Computed values

Within r²SCAN+U, Zn2FeScO5 in P63mc is found to have a formation energy of -2.3 eV/atom.

Within r²SCAN+U, Cr2PbBaO5 in P21/m, no. 11 is found to have a largest atomic moment of 2.39 μB, a magnetisation of 0.00 T and a lead of parallel spins over the best other order of -59 meV per magnetic atom.

Within r²SCAN, Ni2Mn2H in Cmce, no. 64 is found to have a net magnetic moment of 0.0 μB/atom.

NbGe3 in P21/c was studied in r²SCAN, where its calculated band gap equals 0.0 eV.

Within r²SCAN+rVV10, NbZrAg3S5 in Cm, no. 8 is found to have a largest atomic moment of 0.79 μB, a magnetisation of 0.00 T, a size of the spin polarisation at Fermi level of 0.00 % and a lead of parallel spins over the best other order of -10 meV per magnetic atom.

Sr4SiSe2 in Amm2, no. 38 was studied in r²SCAN, where its volume equals 33 Å³/atom.

Within r²SCAN, CrAg2Si in F-43m, no. 216 (remark: the magnetic order is undecided) is found to have a net magnetic moment of 0.9 μB/atom.

Within r²SCAN, MoYb2N4 in Fd-3m, no. 227 is found to have a density of 8.71 g/cm³, an energy above competing phases of 111 meV/atom, a cohesive energy of 5.13 eV/atom and a states at Fermi level of 0.33 per eV per atom.

Within r²SCAN, TcNbTi2 in Fm-3m, no. 225 (remark: the magnetic order is undecided) is found to have a net magnetic moment of 0.4 μB/atom.

Within r²SCAN+rVV10, LiCoS4C4N4 in P2/m, no. 10 is found to have a volume of 15 Å³/atom.

Within r²SCAN+U, Cu3NaO4 in Pm-3n, no. 223 is found to have a formation energy of -0.9 eV/atom.

Mn11V3Nb4 in P-3m1, no. 164 was studied in r²SCAN, where its bulk modulus equals 109 GPa.